{"formula": "tungsten disilicide", "sg": "I4/mmm", "case": "Rh diffusion via vacancies, replacing silicon, with a silicon-site vacancy as its partner", "xc": "DFT (r2SCAN)", "Bader charge of Rh (in the lowest state) [e]": -0.55, "magnetic moment of Rh (in the lowest state) [μB]": 0, "relaxation volume (in the lowest state) [Å³]": 0.7, "shortest Rh-W distance (in the lowest state) [Å]": 2.51, "shortest Rh-Si distance (in the lowest state) [Å]": 2.53}
{"formula": "Ti3SiC2", "sg": "P63/mmc", "case": "Rh migration by the vacancy mechanism, on Si's site, paired with a vacancy of Si", "xc": "DFT (r2SCAN)", "Bader charge of Rh (in the lowest state) [e]": -1.27, "magnetic moment of Rh (in the lowest state) [μB]": 0, "relaxation volume (in the lowest state) [Å³]": 5.8, "shortest Rh-Si distance (in the lowest state) [Å]": 2.66, "shortest Rh-Ti distance (in the lowest state) [Å]": 2.75}
{"formula": "bare (111)-oriented rhodium surface", "case": "surface Rh atom (bonded to 9 Rh, and to W of the adsorbate; 0.2 Å above the adsorbate-free surface's top heavy atom) beside intact adsorbed WCl6, areal coverage of 1.01 per square nanometer", "xc": "r²SCAN on r²SCAN+rVV10 geometries", "remark": "at best metastable, as a reacted form is lower", "Bader charge of Rh (ground state) [e]": -0.11, "Bader charge of Rh (with the core hole, counting its charge) [e]": -0.20}
{"formula": "interstitial Rh in amorphous ZnSnO3", "case": "q = -1, average of the lowest-energy sites of the cells", "xc": "DFT (r2SCAN)", "remark": "a learned potential made the glass; charge or spin leaves the guest in some cells", "Bader charge of Rh [e]": 0.43, "net spin moment [μB]": 0.0}